Computed values

polar orthorhombic (space group No. 29) ZrO2 with Ge on 3.12% of cation sites and uncompensated V_O on 3.12% of the O sublattice, fully relaxed, one Zr31GeO62 special quasirandom structure (SQS), single-domain, x_1 along the long axis and x_3 along P, with P referenced to fluorite | PBEsol (remark: not checked against measurements) | piezoelectric coefficient e33: -1.59 C/m2 | piezoelectric coefficient e31: -1.52 C/m2 | piezoelectric coefficient e32: -1.96 C/m2 | piezoelectric coefficient e15: -0.23 C/m2 | piezoelectric coefficient e24: 0.75 C/m2